Crystal, Symmetry, Case, Functional, Result
calcium tin oxide Ca3Sn2O7, #139, -, hybrid DFT (HSE06), calculated Eg^dir 4.607 eV; hole effective mass (harmonic mean over directions) 1.186 m0
strontium copper oxide SrCu2O3, #59, +1.6% (010) biaxial strain, DFT (r2SCAN), calculated energy band gap 0.00 eV